{"formula": "orthorhombic ordered In0.5Ga0.5As0.375Sb0.625", "sg": "Pmm2, No. 25", "case": "point defect Se_As (site 3 of 3), on 1 of 6 sublattice sites", "xc": "PBEsol", "calculated gap between filled and empty levels [eV]": 0.000}
{"formula": "monoclinic Cd5ZnS3Te3", "sg": "Cm, No. 8", "case": "neutral point defect Cd_i, 36-atom supercell", "xc": "r2SCAN", "calculated gap between filled and empty levels [eV]": 0.000}